Calculated properties

orthorhombic Mn2IrO4 (#65)
functional: vdW-DF-cx
magnetization M: 1.3 μ_B/atom

orthorhombic Ni7LiCu4 (#25)
functional: HSE06 hybrid DFT
magnetization M: 0.4 μ_B/atom

tetragonal MnNi3 (100) (#139), 7.0 Å film
functional: BEEF-vdW
remark: not the ground state
magnetization M: 1.4 μ_B/atom

MoMnAs (F-43m), (110) surface, 9.9 Å film
functional: r2SCAN meta-GGA
remark: doubtful
magnetization M: 0.3 μ_B/atom

orthorhombic PuNiC2 (#38)
functional: PBEsol+SOC
magnetization M: 1.2 μ_B/atom

tetragonal Ti3FeIr2 (110) (#123), 4.1 Å film
functional: GGA-PBEsol
magnetization M: 0.2 μ_B/atom

orthorhombic Co3Ru3Ni2Cu6 (#38)
functional: r2SCAN meta-GGA
remark: doubtful: it relaxed to a cell whose proportions differ from the given one's by over 8%
magnetization M: 0.8 μ_B/atom

Ir3Co (R-3m), (11-20) surface, 8.0 Å film
functional: DFT-LDA
magnetization M: 0.4 μ_B/atom

monoclinic MnPd4Pt (#12)
functional: r²SCAN+rVV10
remark: not the ground state
magnetization M: 0.9 μ_B/atom

trigonal FeCo3 (10-10) (#164), 8.5 Å film
functional: GGA-PBEsol
remark: doubtful
magnetization M: 1.5 μ_B/atom

RuCo2Ni2Al5 (Amm2)
functional: r2SCAN meta-GGA
magnetization M: 0.1 μ_B/atom

tetragonal Cr2CoB2 (101) (#127), 7.8 Å film
functional: HISS
magnetization M: 1.3 μ_B/atom

monoclinic InMnF3 (100) (#12), 16.2 Å film
functional: HISS
remark: not the ground state
magnetization M: 1.0 μ_B/atom

orthorhombic EuCu2Ge2 (#69)
functional: GGA-PBEsol
magnetization M: 1.3 μ_B/atom

orthorhombic IrRh2Co4 (#44)
functional: HSE06 hybrid DFT
magnetization M: 1.6 μ_B/atom

tetragonal MnGe2 (100) (#140), 11.7 Å film
functional: r2SCAN meta-GGA
magnetization M: 1.0 μ_B/atom

monoclinic RuRh2Co2Al5 (010) (#8), 4.1 Å film
functional: GAM
magnetization M: 0.3 μ_B/atom

rhombohedral Cr2GaC (#166)
functional: HSE06 hybrid DFT
magnetization M: 1.2 μ_B/atom

Cr2WMoN4 (P-6m2), (11-20) surface, 5.6 Å film
functional: r2SCAN meta-GGA
remark: doubtful
magnetization M: 0.8 μ_B/atom

monoclinic CoGeO3 (001) (#15), 9.9 Å film
functional: r2SCAN meta-GGA
magnetization M: 0.6 μ_B/atom

Ba2UMnS4O2 (I4/mmm)
functional: r2SCAN meta-GGA
magnetization M: 0.5 μ_B/atom

monoclinic Nb2TiVS6O2 (#12)
functional: AM05
magnetization M: 0.2 μ_B/atom

LiVF4 (Cmmm), (010) surface, 10.0 Å film
functional: r2SCAN meta-GGA
magnetization M: 0.3 μ_B/atom

monoclinic Ga2V2O7 (010) (#12), 8.5 Å film
functional: HISS
magnetization M: 0.2 μ_B/atom